Crystal	Space group	Case	Theory	Remark	Result
Ag<sub>2</sub>F<sub>6</sub>Ni	P2<sub>1</sub>/c	temperature: 300	r2SCAN	without scattering by electrons or spins	lattice thermal conductivity in its best direction at 300 K by the Boltzmann equation in r2SCAN 2.42 W/(m K); mean lattice thermal conductivity with one isotope of each element at 300 K by the Boltzmann equation in r2SCAN 1.94 W/(m K); lattice thermal conductivity along a at 300 K by the Boltzmann equation in r2SCAN 2.04 W/(m K); lattice thermal conductivity along b at 300 K by the Boltzmann equation in r2SCAN 2.07 W/(m K); lattice thermal conductivity along c at 300 K by the Boltzmann equation in r2SCAN 1.67 W/(m K)
CdI2-type tin(IV) selenide	-	-	r2SCAN+rVV10	-	lattice thermal conductivity in its best direction at 300 K by the Boltzmann equation in r2SCAN 9.68 W/(m K)
ilmenite-type sodium bismuthate(V)	-	-	r2SCAN	-	lattice thermal conductivity in its best direction at 300 K by the Boltzmann equation in r2SCAN 6.48 W/(m K)
Li2Ni3F8	P4332	temperature: 300	r2SCAN	without scattering by spins	lattice thermal conductivity in its best direction at 300 K by the Boltzmann equation in r2SCAN 5.18 W/(m K); mean lattice thermal conductivity with one isotope of each element at 300 K by the Boltzmann equation in r2SCAN 5.22 W/(m K); lattice thermal conductivity along a at 300 K by the Boltzmann equation in r2SCAN 5.18 W/(m K); lattice thermal conductivity along b at 300 K by the Boltzmann equation in r2SCAN 5.18 W/(m K); lattice thermal conductivity along c at 300 K by the Boltzmann equation in r2SCAN 5.18 W/(m K)
CaSb<sub>2</sub>Te<sub>4</sub>	R-3m	-	r2SCAN+rVV10	-	lattice thermal conductivity in its best direction at 300 K by the Boltzmann equation in r2SCAN 2.68 W/(m K)
BiGaO<sub>3</sub>	Pcca	-	r2SCAN+rVV10	-	lattice thermal conductivity in its best direction at 300 K by the Boltzmann equation in r2SCAN 3.77 W/(m K)
TiSn2O6	P42/mnm	-	r2SCAN	-	lattice thermal conductivity in its best direction at 300 K by the Boltzmann equation in r2SCAN 21.09 W/(m K)
Bi<sub>2</sub>CaSe<sub>4</sub>	R-3m	-	r2SCAN+rVV10	-	lattice thermal conductivity in its best direction at 300 K by the Boltzmann equation in r2SCAN 3.16 W/(m K)
Ag2In2Te3S	C2	-	r2SCAN+rVV10	-	lattice thermal conductivity in its best direction at 300 K by the Boltzmann equation in r2SCAN 0.88 W/(m K)
MgZnS2	Pna21	temperature: 300	r2SCAN+rVV10	-	lattice thermal conductivity in its best direction at 300 K by the Boltzmann equation in r2SCAN 13.60 W/(m K); mean lattice thermal conductivity with one isotope of each element at 300 K by the Boltzmann equation in r2SCAN 13.32 W/(m K); share of the heat-carrying phonons' scattering that is by four-phonon collisions at 300 K by the Boltzmann equation in r2SCAN 8.8 %; free path beyond which half of the heat is carried at 300 K by the Boltzmann equation in r2SCAN 199.6 nm; lattice thermal conductivity along a at 300 K by the Boltzmann equation in r2SCAN 12.37 W/(m K); lattice thermal conductivity along b at 300 K by the Boltzmann equation in r2SCAN 12.72 W/(m K)
K2HgSnSe4	I-42m	-	r2SCAN+rVV10	-	lattice thermal conductivity in its best direction at 300 K by the Boltzmann equation in r2SCAN 1.28 W/(m K)
CdBeSe2	I-42d	-	r2SCAN	-	lattice thermal conductivity in its best direction at 300 K by the Boltzmann equation in r2SCAN 7.62 W/(m K)
MgTe<sub>4</sub>Zn<sub>3</sub>	I-42m	-	r2SCAN	-	lattice thermal conductivity in its best direction at 300 K by the Boltzmann equation in r2SCAN 12.70 W/(m K)
K3Ta3O6(BO3)2	P-62m	-	r2SCAN	-	lattice thermal conductivity in its best direction at 300 K by the Boltzmann equation in r2SCAN 4.20 W/(m K)
ilmenite sodium antimonate	R-3	-	r2SCAN+rVV10	-	lattice thermal conductivity in its best direction at 300 K by the Boltzmann equation in r2SCAN 12.72 W/(m K)
BaLu<sub>2</sub>O<sub>4</sub>	Cmcm	-	r2SCAN	-	lattice thermal conductivity in its best direction at 300 K by the Boltzmann equation in r2SCAN 10.08 W/(m K)
N<sub>3</sub>PZn<sub>2</sub>	Cmc2<sub>1</sub>	-	r2SCAN	-	lattice thermal conductivity in its best direction at 300 K by the Boltzmann equation in r2SCAN 33.87 W/(m K)
H-lanthanum borate	-	-	r2SCAN	-	lattice thermal conductivity in its best direction at 300 K by the Boltzmann equation in r2SCAN 3.21 W/(m K)
orthorhombic CaHfO3	Pnma	-	r2SCAN	-	lattice thermal conductivity in its best direction at 300 K by the Boltzmann equation in r2SCAN 5.24 W/(m K); rise in the lattice thermal conductivity in r2SCAN at 300 K with one isotope of each element 0.7 %
Ca<sub>2</sub>N<sub>4</sub>SrU	Fmm2	-	r2SCAN	-	lattice thermal conductivity in its best direction at 300 K by the Boltzmann equation in r2SCAN 7.70 W/(m K)
lead tetragermanate	C2	-	r2SCAN	-	lattice thermal conductivity in its best direction at 300 K by the Boltzmann equation in r2SCAN 4.89 W/(m K)
SiPN3	P21	-	r2SCAN	-	lattice thermal conductivity in its best direction at 300 K by the Boltzmann equation in r2SCAN 118.31 W/(m K)
CaBr4	P-1	-	r2SCAN	-	lattice thermal conductivity in its best direction at 300 K by the Boltzmann equation in r2SCAN 1.01 W/(m K); rise in the lattice thermal conductivity in r2SCAN at 300 K with one isotope of each element 0.22 %
CuGa2AsS2	I-4m2	-	r2SCAN	-	lattice thermal conductivity in its best direction at 300 K by the Boltzmann equation in r2SCAN 11.47 W/(m K)